Within BLYP, a BaIrRhP2(100) slab (I-4m2) (slab thickness = 7.8 Å) (remark: doubtful: it includes the strain energy of another functional's geometry) is found to have a surface energy γ of 0.43 J/m^2. Within HSE06, a Mn2Ga5(100) slab (P4/mbm) (slab thickness = 13.0 Å) (remark: doubtful: it includes the strain energy of another functional's geometry) is found to have a surface energy γ of 0.82 J/m^2. Within PBEsol, the (110) surface of Ag2CuIn4 (C2/m) (8.1 Å film) is found to have a surface energy γ of 0.87 J/m^2. a B2 ScAg(110) slab (slab thickness = 9.6 Å) was studied in LDA (remark: doubtful: it includes the strain energy of another functional's geometry), where its surface energy γ equals 1.50 J/m^2. a Cu3Au-type MgPt3(111) slab (slab thickness = 11.3 Å) was studied in PET-OMat-S (machine-learned potential), where its surface energy γ equals 1.37 J/m^2. a VMnAl2(110) slab (F-43m) (slab thickness = 8.3 Å) was studied in SevenNet-0 (machine-learned potential), where its surface energy γ equals 1.62 J/m^2. a TaV5W4(101) slab (P4/mmm) (slab thickness = 9.0 Å) was studied in r2SCAN, where its surface energy γ equals 3.36 J/m^2. a RbK2OsO4(100) slab (I-4m2) (slab thickness = 15.8 Å) was studied in WC (remark: doubtful: it includes the strain energy of another functional's geometry), where its surface energy γ equals 0.51 J/m^2. Within PBEsol, a BaNiGa2(11-20) slab (R-3m) (slab thickness = 8.3 Å) is found to have a surface energy γ of 0.93 J/m^2. a Hf2C(110) slab (Fd-3m) (slab thickness = 8.1 Å) was studied in MS-PBEl (remark: doubtful: it includes the strain energy of another functional's geometry), where its surface energy γ equals 2.92 J/m^2. a Heusler ScAu2Al(110) slab (slab thickness = 11.5 Å) was studied in HSE06 (remark: doubtful: it includes the strain energy of another functional's geometry), where its surface energy γ equals 1.21 J/m^2. Within SevenNet-l3i5 (machine-learned potential), a VMnFeCo(110) slab (F-43m) (slab thickness = 8.0 Å) is found to have a surface energy γ of 2.39 J/m^2.